Simulation summary

At the r²SCAN on HSE06 geometries level, the (Ca_Al–Zr_Al) defect complex in aluminum nitride (AlN) (charge +1, spin 1/2, about C1 symmetry, nucleus: Al with 4 N at 1.86 to 1.94 Å, 1.94 Å from the atom with the most spin) (remark: the isotropic part lacks core polarization) shows a ²⁷Al Fermi contact coupling A_iso of -20.0 MHz and an axial part b of the aluminum-27 hyperfine interaction (A∥ = A_iso + 2b) of 0.66 MHz.
According to HSE06 hybrid DFT, the (Mg_Al–Si_Al) defect complex in alpha-aluminum oxide (charge +1, spin 1/2, about C1 symmetry, nucleus: Al with 6 O at 1.83 to 1.98 Å, 1.87 Å from the atom with the most spin) (remark: the isotropic part lacks core polarization) has a ²⁷Al Fermi contact coupling A_iso of -23.9 MHz and an axial part b of the aluminum-27 hyperfine interaction (A∥ = A_iso + 2b) of 0.94 MHz.
At the DD-PBE0 on HSE06 geometries level, the (Al_C–N_C) defect complex in cubic diamond (carbon) (charge -1, spin 1/2, about Cs symmetry, nucleus: Al with 1 N at 1.71 Å and 3 C at 1.78 to 1.80 Å, part of the defect, 2.64 Å from the atom with the most spin) (remark: the isotropic part lacks core polarization) shows a ²⁷Al Fermi contact coupling A_iso of -2.44 MHz and an axial part b of the aluminum-27 hyperfine interaction (A∥ = A_iso + 2b) of 0.78 MHz.
At the DD-PBE0 on HSE06 geometries level, the (Al_Sn–F_O) defect complex in rutile tin dioxide [P42/mnm, No. 136] (charge +1, spin 1/2, about Cs symmetry, nucleus: Al with 5 O at 1.85 to 2.04 Å, part of the defect, 2.04 Å from the atom with the most spin) (remark: the isotropic part lacks core polarization) shows a ²⁷Al Fermi contact coupling A_iso of -16.7 MHz and an axial part b of the aluminum-27 hyperfine interaction (A∥ = A_iso + 2b) of 0.98 MHz.
According to DD-PBE0 on HSE06 geometries, the (Al_Ga–Li_Ga) defect complex in gallium nitride (GaN) (charge -1, spin 1/2, about C1 symmetry, nucleus: Al with 4 N at 1.83 to 1.92 Å, part of the defect, 3.87 Å from the atom with the most spin) (remark: the isotropic part lacks core polarization) has a ²⁷Al Fermi contact coupling A_iso of -1.28 MHz and an axial part b of the aluminum-27 hyperfine interaction (A∥ = A_iso + 2b) of 0.29 MHz.
According to DD-PBE0 on HSE06 geometries, Al on Hf's site next to Ti on Hf's site in HfO2 [Pca21] (charge 0, spin 1/2, about C1 symmetry, nucleus: Al with 6 O at 1.88 to 2.03 Å, part of the defect, 1.88 Å from the atom with the most spin) (remark: a lower, rearranged state exists; the electron may be partly the host's own; the isotropic part lacks core polarization) has a ²⁷Al Fermi contact coupling A_iso of -30.3 MHz and an axial part b of the aluminum-27 hyperfine interaction (A∥ = A_iso + 2b) of 1.18 MHz.
According to HSE06 hybrid DFT, Al_Si in zircon-type ZrSiO4 (charge 0, spin 1/2, about Cs symmetry, nucleus: Al with 4 O at 1.70 to 1.82 Å, part of the defect, 1.82 Å from the atom with the most spin) (remark: a lower, rearranged state exists; the isotropic part lacks core polarization) has a ²⁷Al Fermi contact coupling A_iso of -21.8 MHz and an axial part b of the aluminum-27 hyperfine interaction (A∥ = A_iso + 2b) of 1.45 MHz.
At the DD-PBE0 on HSE06 geometries level, the (Al_Hf–N_O) defect complex in ordered Hf0.5Zr0.5O2 [Pc, No. 7] (polar orthorhombic phase, Hf and Zr in alternate (001) planes, charge -1, spin 1/2, on the O site with 2 Hf and 1 Zr at a mean 2.11 Å, about C1 symmetry, nucleus: Al with 5 O at 1.91 to 2.06 Å and 1 N at 1.97 Å, part of the defect, 1.97 Å from the atom with the most spin) (remark: this charge is never the stable one; the isotropic part lacks core polarization) shows a ²⁷Al Fermi contact coupling A_iso of -35.7 MHz and an axial part b of the aluminum-27 hyperfine interaction (A∥ = A_iso + 2b) of 0.89 MHz.